Compound  Space group  System  Theory  Configuration-coordinate difference ΔQ between the q = +1 and q = 0 equilibrium geometries [amu^½ Å]  Maximum displacement of any atom between the q = +1 and q = 0 geometries [Å]
rutile SnO2  P42/mnm  Ag on Sn's site, net spin 0 μB at charge +1 and 1 μB at charge 0  hybrid DFT (HSE06)  1.55  0.16